Formula  Space group  System  Functional  Remark  Result
cubic diamond (carbon)  -  In_C defect, charge +1, spin 1, about C3v symmetry, nucleus: C with 4 C at 1.50 to 1.57 Å, 1.5 Å from the atom with the most spin, mean of 6 alike  PBEsol on HSE06 geometries  -  isotropic ¹³C hyperfine coupling constant -3.90 MHz; b(¹³C) (where A∥ = a + 2b) 1.49 MHz; net spin within the atom's Voronoi cell 0.023 electrons
diamond cubic silicon  Fd3̄m, no. 227  As_Si-Siᵢ complex, net spin moment: 0 μB for charge +3, 1 μB for charge +2  HISS  one charge is never the lowest (negative U); the pair isn't bound at some charges; this method missed its lab check  transition level ε(3+/2+) measured from the VBM 0.38 eV; transition level ε(3+/2+) measured down from the CBM 1.04 eV
hydroxylated wurtzite ZnO(0001) (5.6 bridging OH/nm²)  -  adsorbed product of the step O-H* + SnMe(NMe2)3 → O-SnMe(NMe2)2* + HNMe2, at a coverage of 0.92/nm²  r²SCAN on r²SCAN+rVV10 geometries  the slab has an unscreened polarization field; the product may have lower forms  ΔE_vac relative to the adsorbate-free surface 1.05 eV
a Si dangling bond (backed by two C and one O) near the interface of SiO2 on 3C-SiC(001)  -  0.7 Å into the 3C-SiC from interface 1  DFT-r2SCAN  one site in one model; one charge is only metastable; the same calculation in HSE06 failed its lab check  transition level above valence band of 3C-SiC (0/-1) 2.51 eV
MgO  Fm-3m  interstitial Na, charge +1, no free-carrier scattering, 1e20 defects/cm³  HSE06 (partly with r²SCAN force constants) + T-matrix and Boltzmann transport  the same calculation in r2SCAN missed its lab check on dopants that give free carriers; the defect's scattering is probably a little low; may not be converged in the phonon mesh  lattice thermal conductivity at 300 K with a boundary scattering length of 20 nm 14.6 W/(m·K); lattice thermal conductivity at 300 K with a boundary scattering length of 100 nm 21.4 W/(m·K); lattice thermal conductivity at 300 K with a boundary scattering length of 1000 nm 27.4 W/(m·K)
amorphous In-Ga-Zn oxide (In:Ga:Zn = 1:2:1)  -  In atom (bonded to 4 O; 3.83 Å from the defect) at an O vacancy holding one H (charge +1; as H on metal; the missing O was bonded to 1 In and 2 Ga; nearest metals Ga at 1.6 Å, Ga at 2.8 Å, In at 2.8 Å, In at 2.9 Å and Zn at 3.2 Å)  HSE06 on r²SCAN geometries  such values missed their lab check, which had only other elements; a learned potential made the glass  C_Q(¹¹⁵In) 214 MHz
a-InGaO (In:Ga = 1:5)  -  O atom (bonded to 1 In and 2 Ga; 3.09 Å from the defect) at interstitial H (charge +1; as a hydroxyl; nearest metals Ga at 2.5 Å, Ga at 2.6 Å, In at 2.8 Å, Ga at 2.8 Å and Ga at 2.8 Å)  LAK on r²SCAN geometries  such values missed their lab check; a learned potential made the glass; includes a lasting rearrangement of the glass  C_Q(¹⁷O) 5.57 MHz
wurtzite GaN with Mg on 8.33% of the cation sites and Si on 8.33% of the cation sites  -  (0001) film at 0% biaxial strain, one quasi-random Ga40Mg4Si4N48 cell  HSE06 on r²SCAN+rVV10 geometries  this method missed its lab check  calculated bandgap (counting any defect levels) 3.15 eV
NbAs (niobium arsenide)  I4₁md, no. 109  free-standing (001) slab, 4.12 nm thick,, 28-atomic-layer slab, asymmetrically terminated, topmost layer Nb, 300 K, J ∥ lower-σ in-plane <100> axis  PBEsol on rescaled r²SCAN geometries  not checked against measurements  ballistic conductance per width G/W at -0.2 eV relative to the Fermi level 16.3 G₀/nm; ballistic conductance per width G/W at -0.1 eV relative to the Fermi level 13.8 G₀/nm; ballistic conductance per width G/W at +0.1 eV relative to the Fermi level 7.54 G₀/nm; ballistic conductance per width G/W at +0.2 eV relative to the Fermi level 8.62 G₀/nm
the aqueous equilibrium [Ti(C3H3O4)2(OH)2(H2O)] ⇌ [Ti(C3H2O4)2(OH)(H2O)]⁻ + H2O + H⁺  -  ligand, in any protonation state: malonate  r²SCAN-D4/SMD//B3LYP-D4 with 12 explicit outer waters  the same calculation in ωB97M-V/SMD missed its lab check; the method's mean absolute error on like measurements is 2.6 log units  −log₁₀ Ka (T = 25 °C) -2.2
reaction Ni(acac)* + H* → Ni* + Hacac* on Al-terminated NiAl(100)  -  Hacac: acetylacetone (enol), acac: acetylacetonate  harmonic transition-state theory on RPBE//rev-vdW-DF2  the saddle is only one stage's, and another may be higher; DFT didn't follow the whole path; an earlier saddle may be higher  log10 of the forward reaction rate per site in s⁻¹ at unit coverages and 200 °C -7.6; log10 of the forward reaction rate per site in s⁻¹ at unit coverages and 300 °C -4.1; log10 of the forward reaction rate per site in s⁻¹ at unit coverages and 400 °C -1.6; log₁₀(k_−1/s⁻¹), reverse step, per site with θ = 1 for each reacting adsorbate, T = 300 °C 0.2
VSi₂ (vanadium disilicide)  P6₂22, no. 180  diffusion of interstitial He, top of the minimum-energy path for diffusion along [001], 1 V and 1 Si in the coordination shell of He  DFT-r2SCAN  -  lower vibrational energy ħω of He perpendicular to the migration path (host atoms fixed) 56 meV; ħω of He (stiffer of two modes perpendicular to the path, fixed host) 139 meV
surface reaction Ir(CH₂CHCH₂)(CO)₃(ads) → Ir(CO)₃(ads) + CH₂CHCH₂(ads) on Ir(111) at an initial CH₂CHCH₂ coverage of 3.1 nm⁻²  -  surface cell area 1.61 nm²  rev-vdW-DF2  this method missed its lab check on clean surfaces' barriers; a bond is so stretched that an adsorbate may be little more than its pieces; a ligand is bound by another atom than usual; the barrier may be far too high, as the path may not begin at the reactant's lowest pose  ETS − EIS, with the adsorbed reactant as initial state 0.77 eV
acetylacetone (enol) adsorbed on bare tetragonal W2N(001), of the β-Mo2N type  -  coverage 0.68 per nm², intact  rev-vdW-DF2  the same calculation in r2SCAN+rVV10 missed its lab check; the surface is metastable, as it has a lower form  Ead (negative values indicate attraction to the surface) -3.38 eV
Co(iPr-amd)2 adsorbed on Si-terminated CoSi2(111) precovered with 0.7 iPr-amd per nm²  -  1.49 nm² cell, iPr-amd: N,N'-diisopropylacetamidinate  rev-vdW-DF2  this method missed its lab check on clean surfaces  adsorption energy, with more negative values meaning stronger binding -1.53 eV
clean hexagonal 4H-SiC(112̄0)  -  surface Si atom (bonded to 3 C, and to S of the adsorbate; 0.1 Å above the adsorbate-free surface's top heavy atom) beside reacted H2S (split into SH (on Si) and H (on C)), at a coverage of 0.93/nm²  r²SCAN+rVV10  other products may be lower  shortest Si–C bond length 1.82 Å; Si-C bond length (max) 1.92 Å; r(Si_surf–S_ads) 2.14 Å
zinc blende gallium arsenide  F4̄3m, no. 216  N_As-Hᵢ complex, net spin moment: 0 μB for charge +1, 1 μB for charge 0  DD-r²SCAN  such values missed their lab check  ΔE_rel at q = +1, initial geometry q = 0 0.45 eV; SHR in charge state +1, from the geometry of charge state 0 29; ħΩ (charge +1, +1/0 configuration coordinate) 15 meV; ΔE_rel at q = 0, initial geometry q = +1 0.37 eV; SHR in charge state 0, from the geometry of charge state +1 22; ħΩ (charge 0, +1/0 configuration coordinate) 17 meV
MoN (molybdenum mononitride)  Pnma, no. 62  diffusion of interstitial Br, Br on the N site with that atom kicked out in the ground state, along the fastest diffusion direction, [010], HBr and H₂ at 1 bar each, assuming a dilute solution and no compound formation  PBEsol + harmonic transition-state theory on rescaled r²SCAN geometries and vibrations  not checked against measurements; the defect's cell may have distorted, which slightly raises its energy; the small cell strains the interstitial, raising its energy; the small cell strains the saddle, raising its energy; the barrier along one axis is at rougher settings; one hop wasn't confirmed by a DFT saddle, so a barrier may be higher; a lower path may have been missed  base-10 logarithm of the permeability in atoms per meter per second at 100 °C -165.7; base-10 logarithm of the permeability in atoms per meter per second at 400 °C -84.6; base-10 logarithm of the permeability in atoms per meter per second at 800 °C -47.0
gaseous SeO  -  name: selenium monoxide  G0W0@ωB97X-D3(BJ)//ωB97X-D3(BJ)  not checked against measurements  binding energy of occupied level 7 counted down from the HOMO, degenerate levels counted once 22.0 eV; binding energy of occupied level 8 counted down from the HOMO, degenerate levels counted once 30.1 eV; binding energy of occupied level 9 counted down from the HOMO, degenerate levels counted once 31.6 eV
Ru(acac)2(CO)₂* → Ru(CH₃C(O)CHC(CH₂)O)(acac)(CO)₂* + H* step on ruthenium (101̄5) bearing 5.9 adsorbed Al atoms per nm²  -  1.69 nm² cell, acac: acetylacetonate  r²SCAN+rVV10//rev-vdW-DF2  the same calculation in rev-vdW-DF2 missed its lab check on clean surfaces' barriers  ETS − EIS, with the adsorbed reactant as initial state 0.58 eV; apparent activation barrier, referenced to the gas-phase reactant -4.50 eV
O₂/α-Al₂O₃(11̄02) adsorption system, bare surface  -  molecular adsorption, coverage 0.82 nm⁻²  rev-vdW-DF2//r²SCAN+rVV10  not checked against measurements  Ead (negative values indicate attraction to the surface) -0.22 eV
the gas-phase ligand exchange Co(tmeda)Cl2 + SiH2I2 → Co(tmeda)ClI + SiH2ClI  -  tmeda: tetramethylethylenediamine  PBE0-D3(BJ)//ωB97X-D3(BJ)  not checked against measurements  enthalpy of reaction at 298 K -27.3 kJ/mol
reaction 2 Ni(PF3)4(g) + 3 AlI3(g) + 9/2 H2(g) → Ni2Al3(s) + 8 PF3(g) + 9 HI(g)  -  -  CCSD(T) with measured sublimation enthalpies and rev-vdW-DF2's formation energy of the solid  -  ΔHr at 298 K 9.12 eV
Al₃Zr (zirconium trialuminide)  I4/mmm, no. 139  isolated [100] nanowire with a diameter of 0.62 nm, made, D0₂₃ structure, 7 atoms per repeat unit, composition Al₅Zr₂, 300 K, current along the wire axis  RPBE on rescaled r²SCAN geometries  not checked against measurements  ballistic Landauer conductance 3.91 G₀; area-specific ballistic conductance G_bal/A 0.985 ×10¹⁵ S/m²; ballistic G/A as a fraction of the bulk value 2.30; conductivity ratio σ/σ_bulk assuming equal, constant relaxation times 1.60; relative contribution of the majority spin channel to the total ballistic conductance 39 %
gaseous SiCl2I2  -  name: dichlorodiiodosilane  binary-encounter-Bethe (BEB) theory on G0W0 levels//ωB97X-D3(BJ)  not checked against measurements  ⟨σ_ion v⟩ for Maxwellian electrons at kT_e = 2 eV 6.8e-16 m³/s; ⟨σ_ion v⟩ for Maxwellian electrons at kT_e = 3 eV 5.5e-15 m³/s; ⟨σ_ion v⟩ for Maxwellian electrons at kT_e = 5 eV 3.4e-14 m³/s; ⟨σ_ion v⟩ for Maxwellian electrons at kT_e = 10 eV 1.6e-13 m³/s
*CO₂ → *CO + *O over Rh(100)  -  -  RPBE//rev-vdW-DF2  not checked against measurements  reaction energy at infinite separation of the adsorbed species -0.76 eV
Ge–H cleavage reaction of GeH₃-H with NH₂O⁻ in water  -  microsolvated by 3 additional H2O, c(etchant) = 1 mol/L, direct path without an adduct  LC-ωPBE-D3(BJ)/SMD//B3LYP-D4  this method missed its lab check; the change with temperature is unreliable; a lower path may exist; ωB97M-V's barriers for Ge and SiGe are far above those from measured etch rates  lg(k/s⁻¹) per bond from Eyring theory at 80 °C and c(etchant) = 1 mol/L -6.7
Si replacing Zr in the TiN(001) / a-ZrO₂ / TiN(001) stack with 5.2 O atoms per nm² in excess  -  d = 2.5 Å from the electrode's outermost plane, interface 1, 1 N + 6 O coordination, 8.6×10¹³ cm^-2  DFT-HSE06  one site in one model  number of electrons transferred from the defect to the electrode (Bader) -0.14; Bader partial charge of Si 3.29 e
adsorbate-free Co(0001)  -  O atom (bonded to C) of intact adsorbed CO, at a coverage of 1.19/nm²  r²SCAN on r²SCAN+rVV10 geometries  -  ground-state Bader charge of O -1.07 e; Bader charge of O with the core hole (hole charge included) -0.72 e; local spin magnetic moment on O in the ground state -0.11 μB; local spin magnetic moment on O in the core-hole state -0.04 μB; change in adsorbate Bader electron population from the ground state to the core-hole state (overestimates electron transfer) 0.91
gaseous SiHFBr2  -  name: dibromofluorosilane  G0W0@ωB97X-D3(BJ)//ωB97X-D3(BJ)  -  binding energy of occupied level 7 counted down from the HOMO, degenerate levels counted once 16.7 eV; binding energy of occupied level 8 counted down from the HOMO, degenerate levels counted once 16.8 eV; binding energy of occupied level 9 counted down from the HOMO, degenerate levels counted once 19.3 eV
reaction Si₃H₈* + Cl* → SiH₃SiH₂SiH₂* + HCl* on Si-terminated tetragonal MoSi₂(112) precovered with 8.1 Cl per nm²  -  surface cell area 1.24 nm²  harmonic transition-state theory on rev-vdW-DF2  this method missed its lab check on clean surfaces' barriers; the surface itself rearranges; the layer has a lower arrangement that the search missed; the barrier may be too high, as the path starts above the reactants' lowest state; the layer rearranges into a higher form than its reference, and a lower one may exist; may include a further rebuilding of the surface  log10 of the forward reaction rate per site in s⁻¹ at unit coverages and 200 °C -8.0; log10 of the forward reaction rate per site in s⁻¹ at unit coverages and 300 °C -4.4; log10 of the forward reaction rate per site in s⁻¹ at unit coverages and 400 °C -1.9
GaN (101̄0) slab with every top Ga bonded to one NH₂ and every top N to one H, after swapping 1.0 NH₂/nm² for F  -  0.99 nm² surface cell  r²SCAN+rVV10  from a provisional projection  bond-averaged F-Ga ICOHP for added F atoms with Ga coordination number 1 -6.46 eV; ICOBI_avg (F–Ga) for added F with 1 F–Ga bonds 0.58